According to HSE06, PbZnUO$_5$ [C2/c] has a calculated direct band gap of 3.61 eV, a calculated band gap including spin-orbit coupling of 3.34 eV and a calculated smallest same-k valence-to-conduction gap with SOC of 3.41 eV. According to r2SCAN+U, Ni3OF5 [P1] has a calculated direct band gap of 1.23 eV. At the GW (G₀W₀@r2SCAN) level, Ba2SrO3 [P-3m1] shows a calculated direct band gap of 4.33 eV, a QP weight at the VBM of 0.76, a quasiparticle weight at the conduction band minimum of 0.84, a calculated band gap including spin-orbit coupling of 4.29 eV and a calculated smallest same-k valence-to-conduction gap with SOC of 4.29 eV. According to HSE06, LiNiSnO4 [Imma] has a calculated direct band gap of 2.38 eV and a calculated band gap including spin-orbit coupling of 2.05 eV. According to HSE06, Cs$_3$NiH$_5$ [P4/mbm] has a calculated direct band gap of 3.33 eV and a calculated band gap including spin-orbit coupling of 3.11 eV. At the HSE06 level, C$_4$H$_7$KO$_6$ [Cc] shows a calculated direct band gap of 6.45 eV and a calculated band gap including spin-orbit coupling of 6.36 eV. At the HSE06 level, Na$_2$RaU$_2$O$_7$ [I4/mmm] shows a calculated direct band gap of 3.84 eV. At the HSE06 level, C$_8$H$_{15}$ClN$_2$O [P-1] shows a calculated direct band gap of 5.42 eV and a calculated band gap including spin-orbit coupling of 5.36 eV. According to HSE06, C16H11OCl [P1] has a calculated direct band gap of 3.02 eV and a calculated band gap including spin-orbit coupling of 3.02 eV. At the HSE06 level, monoclinic AcNdK2Te4 [P2/m] (remark: 4f levels left out) shows a calculated direct band gap of 2.17 eV, a calculated band gap including spin-orbit coupling of 1.86 eV and a calculated smallest same-k valence-to-conduction gap with SOC of 1.88 eV. At the HSE06 level, K2HfBr6 [P21/c] shows a calculated direct band gap of 4.53 eV, a calculated band gap including spin-orbit coupling of 4.31 eV and a calculated smallest same-k valence-to-conduction gap with SOC of 4.31 eV. According to HSE06, Cs$_2$RbPa$_3$S$_8$ [P1] has a calculated direct band gap of 0.79 eV. According to HSE06, ordered Sr$_{0.5}$Ca$_{0.5}$FeAsF [P4mm] has a calculated direct band gap of 1.18 eV. At the HSE06 level, C$_{14}$H$_{14}$N$_4$O$_3$ [P-1] shows a calculated direct band gap of 2.27 eV and a calculated band gap including spin-orbit coupling of 2.20 eV. At the r2SCAN+rVV10 level, InSb3Se6 [P21/m] shows a calculated direct band gap of 0.38 eV and a calculated band gap including spin-orbit coupling of 0.34 eV. According to r2SCAN+rVV10, NH$_4$AlI$_4$ [I4$_1$/a] has a calculated direct band gap of 3.43 eV and a calculated band gap including spin-orbit coupling of 3.28 eV. At the HSE06 level, Sr$_4$GdBiO$_8$ [P2/m] shows a calculated direct band gap of 1.36 eV and a calculated band gap including spin-orbit coupling of 1.25 eV. According to HSE06, K$_3$NpS$_4$ [P2/c] has a calculated direct band gap of 1.20 eV. According to HSE06, Na3AlBr6 [Cmc21] has a calculated direct band gap of 4.35 eV and a calculated band gap including spin-orbit coupling of 4.31 eV. At the HSE06 level, RbAcTiS4 [P21/m] shows a calculated direct band gap of 3.30 eV, a calculated band gap including spin-orbit coupling of 3.23 eV and a calculated smallest same-k valence-to-conduction gap with SOC of 3.29 eV. At the HSE06 level, Fr$_3$K(TeO$_3$)$_2$ [P-3m1] shows a calculated direct band gap of 4.66 eV, a calculated band gap including spin-orbit coupling of 4.51 eV and a calculated smallest same-k valence-to-conduction gap with SOC of 4.62 eV. According to r2SCAN+U, MnVP$_2$O$_7$ [C2] has a calculated direct band gap of 2.68 eV. According to HSE06, K$_2$MnSe$_2$ [Ibam] has a calculated direct band gap of 3.41 eV. According to HSE06, Tl$_2$GaVCl$_6$ [P-1] has a calculated direct band gap of 2.07 eV and a calculated band gap including spin-orbit coupling of 2.06 eV.